Calculated properties

hexagonal ordered W0.5Mo0.5Se2 (P-6m2) by PBE+D3(BJ) => minimum optical phonon frequency ω_min at the Γ point (imaginary modes negative) 28.47 cm^-1, one-third of the trace of the high-frequency dielectric tensor 13.73, n_avg (long-wavelength limit, mean over directions) 3.705
tetragonal Ga5NSb4 (I-4) by PET-MAD-S 1.6 (machine-learned potential) => incompressibility 59 GPa
tetragonal Ni2AuSn (P4/mmm) by PET-OMat-S (machine-learned potential) => second-order elastic constant C44 70.59 GPa, Hill-averaged Poisson ratio 0.367, polycrystalline longitudinal elastic wave velocity vl 4.077 km s⁻¹, S-wave velocity of the polycrystalline material 1.868 km s⁻¹, θD^el 255.1 K
monoclinic Ta6CAsN4 (Pm), uniaxially strained by +3% along [100] by DFT-PBE => first-shell Ta bond distance (max.) 2.501 Å, strain averaged over the two transverse directions -0.907 %
monoclinic Mg4HfSnO8 (C2/m) by r2SCAN+rVV10 => volume 11.5 Å3/atom
BiAlO3 (P4mm) by MACE-MPA-0+D3(BJ) (machine-learned potential) => E − E(R3c) 0.500 meV per atom
trigonal YLuO3 (P3m1), uniaxially strained by +1.6% along [0001] by DFT-PBEsol => volume 12.8 Å3/atom
hexagonal WP (tungsten phosphide) (P63/mmc) by DFT-r2SCAN => average DOS within approximately ±0.2 eV of the Fermi level 0.894 states/eV per atom, energy per atom referenced to the WC-type structure 678.1 meV per atom